First-principles data

Task: estimate the r2SCAN with spin-orbit coupling in second variation result for hexagonal Th₃Fe₁₄Be [P6̄2m].
Answer: μ_orb of the most magnetic atom (r2SCAN) 0.050 Bohr magnetons

Q: What does r2SCAN with spin-orbit coupling in second variation give for tetragonal Fe₈Pd₉Pt₉ [P4/m]?
A: The μ_orb of the most magnetic atom (r2SCAN) is 0.059 Bohr magnetons.